DFT results

According to GGA-PBEsol, a thin film exposing the (110) face of NiCuAl (thickness of about 12 Å, with substitution of the outermost Al by Ga) has a workfunction of 4.9 eV.

According to GGA-PBE, the (101) surface of Na2Zn (space group I4/mcm) (9.0 Å film) has a workfunction of 2.7 eV.

According to r²SCAN, Heusler MnNi₂Sb(110) (6.3 Å thick) has a workfunction of 4.5 eV.

According to r²SCAN, Zr₂CAl MAX phase(101̄0) (8.5 Å thick) has a workfunction of 3.8 eV.

According to r²SCAN+rVV10, the (110) surface of Ta3Mo3N4 (space group P4mm) (4.3 Å film) has a workfunction of 3.5 eV.

At the GGA-PBEsol level, the (100) surface of SnCuO2 (space group P4/nmm) (5.7 Å film) shows a workfunction of 4.8 eV.

At the WC level, Fe₃NiP₂(100) (space group Pmn2₁) (3.5 Å thick) shows a workfunction of 4.4 eV.

At the GGA-PBE level, Mo₂Pt₃Pd(110) (space group Pmm2) (9.0 Å thick) shows a workfunction of 5.0 eV.